Calculations on SnNiLa<sub>2</sub> (Pnma, #62) with HSE yield a formation energy per atom of -0.70 eV per atom.
With PBE0, we obtain for Mg2HgCdSe4 (P3) a theoretical energy band gap of 2.34 eV.
With SOGGA, we obtain for Sb2S3 (P21/m) a Debye temperature from elastic wave velocities of 219.1 K. When Sb2S3 (phase not stated) is measured, the Debye temperature is 310 K (80 K).
Calculations on Fe<sub>7</sub>ZrHf (Cm, #8) with GGA-PBEsol yield a V/N of 13.1 Å3/atom.
With MACE-MPA-0 (machine-learned potential), we obtain for Na4AlGa3O8 (P1) a formation energy per atom of -2.19 eV per atom.
With r²SCAN, we obtain for AgTbLa<sub>2</sub> (I4/mmm, #139) a formation energy per atom of -0.10 eV per atom.
Calculations on Pb<sub>4</sub>ZnS<sub>4</sub>Se (R3m, #160) with PET-OMAD-S (machine-learned potential) yield a C<sub>11</sub> of 26.65 GPa, a C<sub>12</sub> of 89.49 GPa, a C<sub>13</sub> of 43.10 GPa, a C<sub>33</sub> of 86.17 GPa and a C<sub>44</sub> of 4.30 GPa.
With PBEsol+D3, we obtain for Zn<sub>3</sub>Hg<sub>2</sub>MgTe<sub>6</sub> (Pmm2, #25) a hole effective mass (harmonic mean over directions) of 0.171 m0.